Computed values

We ran r2SCAN+D3(BJ) on monoclinic InGaSe2 [#8] and found that its cell length a is 11.02 angstrom, its length of lattice vector b is 3.911 angstrom, its c-axis lattice parameter is 5.023 angstrom, its mass per unit volume is 5.564 g/cm³, its average nearest-neighbor distance is 2.513 angstrom and its β (conventional cell) is 109.2 °.
We ran DFT-PBEsol on trigonal GaAlNP [#156] and found that its cell length a is 3.494 angstrom and its c-axis lattice parameter is 11.50 angstrom.
When HfTa2C3 [P-3m1] is calculated with DFT (r2SCAN), the cell length a is 3.196 angstrom and the c-axis lattice parameter is 7.817 angstrom.
When rhombohedral carbon (C) [#166] (biaxially strained by +0.5% in the (111) plane) is calculated with DFT-PBEsol, the cell length a is 2.528 angstrom and the c-axis lattice parameter is 6.146 angstrom.
When Ga substituting for Al in Sc3Al2N5 [R-3m] (1 in 8) is calculated with DFT-PBEsol, the cell length a is 3.068 angstrom, the c-axis lattice parameter is 37.17 angstrom, the average distance from the impurity site to the 6 nearest atoms is 2.137 angstrom and the relative change in volume per atom is 0.558 %.
When trigonal In2GaN3 [#156] is calculated with DFT (r2SCAN), the cell length a is 3.415 angstrom and the c-axis lattice parameter is 8.422 angstrom.
We ran DFT-PBEsol on orthorhombic BeHgZn2Se2Te2 [#25] and found that its cell length a is 4.118 angstrom, its length of lattice vector b is 8.280 angstrom, its c-axis lattice parameter is 5.850 angstrom, its mass per unit volume is 6.273 g/cm³, its average nearest-neighbor distance is 2.427 angstrom and its mean separation ⟨d⟩ between beryllium and its 4 closest neighbors is 2.353 angstrom.
When S_C in rhombohedral Zr5C2N3 [#166] (1 out of 8) is calculated with DFT-PBE, the cell length a is 3.307 angstrom, the c-axis lattice parameter is 40.36 angstrom, the average distance from the impurity site to the 6 nearest atoms is 2.481 angstrom and the relative change in volume per atom is 1.802 %.